DFT results

In the lab, WS2 (P63/mmc) shows a band gap of 1.35 eV (layer-type). At the DD-r2SCANH with spin-orbit coupling level, 2H-WS2 (P63/mmc) shows a calculated bandgap energy of 1.52 eV.

At the r2SCAN level, AuGd (No. 63) shows a density of 12.02 g cm⁻³, an E_compound − E_competing phases of -80 meV atom⁻¹, a cohesive energy Ec of 4.61 eV per atom and a DOS at EF of 0.62 per eV per atom.

According to r2SCAN, a Nb2Ta2KO6(001) slab (No. 123) has a r2SCAN molecular adsorption energy of CH4 of -0.18 eV.

At the the study of doping limits (r2SCAN+rVV10, against HSE06's band edges) level, ZnTl2Cl8 (No. 12) shows a CBM energy minus n-type Fermi-level pinning energy of 0.42 eV and a p-type pinning level E_pin − E_VBM of 1.00 eV.